crystal; symmetry; system; theory; result
Th2CN; R-3m; (10-14) surface; r²SCAN; r²SCAN adsorption energy of O -1.744 eV
Nb4AlC2; Cmcm; (130) surface; r²SCAN; r²SCAN adsorption energy of O -2.442 eV
ErMn2Si2; I4/mmm; (001) surface; r²SCAN; "r²SCAN adsorption energy of O -2.02 eV; r²SCAN adsorption energy of N -1.84 eV; E_ads(N) − E_ads(O) (r2SCAN) 0.185 eV"
Hf₃GeN (010); Cmcm, #63; slab: large; r²SCAN; r²SCAN adsorption energy of O -3.379 eV
ThFe₂Co₃ (001); Cmmm, #65; slab: large; r²SCAN; r²SCAN adsorption energy of O -2.205 eV
Ti₂TaMo₂ (11-20); R-3m, #166; -; r²SCAN; "r²SCAN adsorption energy of O -3.24 eV; r²SCAN adsorption energy of N -2.80 eV; E_ads(N) − E_ads(O) (r2SCAN) 0.437 eV"
Mn₂FeB₂ (010); Cmmm, #65; slab: large; r²SCAN; r²SCAN adsorption energy of O -1.421 eV
Mn₂Fe₄GeSi (11-20); R-3m, #166; -; r²SCAN; r²SCAN adsorption energy of O -1.573 eV